First-principles data

Co₂Ti [Pnma, orthorhombic] by PBEsol -> E_f -0.32 eV/atom
In₃PdSc₄ [P4/mmm, tetragonal] by PBEsol -> E_f -0.60 eV/atom
Ba2TaAs3 [Cmcm] by SG4 (remark: doubtful: it includes the strain energy of another functional's geometry) -> E_f -0.90 eV/atom
Pd2Te2SeS [P3m1] by r2SCAN (remark: doubtful: it includes the strain energy of another functional's geometry) -> E_f -0.30 eV/atom